Calculated properties

We ran r2SCAN on a H atom occupying a Sb lattice site in zinc-blende AlSb (neutral, H relaxed off the site, like an interstitial beside a vacancy) (remark: rough, as an atom is too loosely held to be harmonic) and found that its longitudinal spring constant between hydrogen and its nearest aluminum atom among the neighbors of its relaxed and initial positions is 10.8 eV/Å², its H–Al stretching force constant for the 2nd to 3rd nearest Al atoms among the neighbors of H and of its initial site is -0.2 eV/Å², its spring constant for stretching between hydrogen and each of the 2 closest antimony atoms adjacent to it or to its initial position is 0.5 eV/Å² and its stretching constant k(H–Al) for the 4th nearest Al among atoms neighboring H or its starting site is -0.2 eV/Å².